molybdenum palladium nitride (Mo3PdN) [Pm-3m]; r2SCAN; cell volume per atom 13.6 Å^3/atom
CaNi2Zn2 [I4/mmm]; r2SCAN; cell volume per atom 16.2 Å^3/atom
Sr3GeS4 [Pmmm]; r2SCAN+rVV10; cell volume per atom 25.5 Å^3/atom
intermetallic Zr2InGa2 [P4/mbm]; r2SCAN; cell volume per atom 19.4 Å^3/atom
cesium chloride (CsCl4) [P21/c]; r2SCAN+rVV10; cell volume per atom 30.9 Å^3/atom
Ba2Pt6BAs [R-3m]; r2SCAN; cell volume per atom 19.6 Å^3/atom
intermetallic Fe2Ru2Ir5 [C2/m]; r2SCAN; cell volume per atom 13.6 Å^3/atom
intermetallic Co3Ni [Pmm2]; r2SCAN; cell volume per atom 10.6 Å^3/atom